{"formula": "zinc-blende-type AlN alloyed with Gd at a cation fraction of 41.7%", "case": "stress-free, one quasi-random Al28Gd20N48 cell", "xc": "r²SCAN", "remark": "not checked against measurements", "relative energy (wurtzite phase = 0) [meV per formula unit]": 81.6}
{"formula": "scandium-doped AlN, rocksalt phase, doping level 50% of cation sites", "case": "stress-free, one quasi-random Al24Sc24N48 cell", "xc": "LDA", "remark": "the same calculation in r2SCAN+rVV10 missed its lab check", "relative energy (wurtzite phase = 0) [meV per formula unit]": -72.3}